Calculated properties

When Be2MgGd2Si2O10 (No. 14) is calculated with r2SCAN (remark: the magnetic order is undecided), the total magnetic moment per atom is 0.0 μB/atom.
We ran r2SCAN on HgAs2O6 (No. 162) and found that its total magnetic moment per atom is 0.0 μB/atom.
When GaAlO3 (Pnma) is calculated with r2SCAN+rVV10, the total magnetic moment per atom is 0.0 μB/atom.
We ran r2SCAN+rVV10 on GeOF2 (Pnnm) and found that its total magnetic moment per atom is 0.0 μB/atom.